Computed values

V2Ru3Ga (P4/mmm) by DFT-r2SCAN → orbital-resolved DOS at EF for V 3d (eV⁻¹ per V atom) 1.21, orbital-resolved DOS at EF for Ru 4d (eV⁻¹ per Ru atom) 0.42, orbital-resolved DOS at EF for Ga 4s (eV⁻¹ per Ga atom) 0.021, orbital-resolved DOS at EF for Ga 4p (eV⁻¹ per Ga atom) 0.048